First-principles data

Task: estimate the HSE06 + SOC result for Ge7Si9 [Pm].
Answer: intrinsic Seebeck coefficient at 600 K with DOS scattering 199 μV/K and intrinsic Seebeck coefficient at 900 K with DOS scattering 137 μV/K